{"formula": "ThAu2AlSi", "sg": "P4/nmm", "xc": "DFT-r2SCAN", "formation energy [eV atom⁻¹]": -0.7}
{"formula": "Na2CuSb (100) surface", "sg": "Cmcm", "xc": "r2SCAN+rVV10", "surface energy per unit area [J/m^2]": 0.4}